* Ca₂In (Pnma), (010) facet: r²SCAN surface energy 0.7 J/m2
* BiSe₂ (C2/m): vdW-DF-cx volume 27 Å³/atom
* β-MoB₂, (10-14) facet: the study of adsorption in HSE06+D4 (starting from r²SCAN's structures) adsorption energy of H by HSE06+D4 -1.07 eV
* La₃SnC (Pm-3m): r²SCAN+rVV10 shear modulus 45 GPa, Young's modulus 110 GPa
* LiZnGaSe₃ (Cm): r²SCAN+rVV10 binding energy of a hydrogen-like donor 41.4 meV, orbital radius of a hydrogen-like donor 20.3 Å, static permittivity that screens a point charge 8.6
* Lu₅Ge₃ (P6₃/mcm), (10-11) facet: r²SCAN work function 3.4 eV
* Ba₈RuNb₇O₂₈ (P1): r²SCAN volume 19 Å³/atom
* Lu₃Ni₂Ga₄ (P-6): r²SCAN formation energy -0.7 eV/atom
* Ti₂Ni₃Ir₃ (Pmmm): r²SCAN largest atomic moment 0.34 μB, magnetisation 0.10 T, size of the spin polarisation at Fermi level 16 %, lead of parallel spins over the best other order 4 meV per magnetic atom
* Mo₂Zn₉Ga₃ (P-3m1), (11-20) facet: r²SCAN surface energy 1.5 J/m2
* Sc₃P₂S (Immm), (010) facet: r²SCAN work function 3.4 eV
* stannite Cu₂ZnGeS₄: HSE06 calculated band gap 1.7 eV [measured: band gap 2.25 eV (stannite, 300 K, direct)]
* BaNd₂CuO₅ (P4/mbm), (101) facet: r²SCAN (remark: 4f levels left out) ionization potential 3.6 eV
* CaLa₂Rh₄Ge₃ (P-4m2), (001) facet: r²SCAN adsorption energy of H by r2SCAN -0.73 eV, adsorption energy of S by r2SCAN -2.673 eV, adsorption energy of H less that of S by r2SCAN 1.95 eV
* CdCo₇B₁₆O₃₂ (C2): r²SCANh volume 8 Å³/atom
* Na₅Ag₃S₄ (Pccm): DD-r²SCANH with spin-orbit coupling excess of the least direct gap over the band gap by DD-r2SCANH 0.43 eV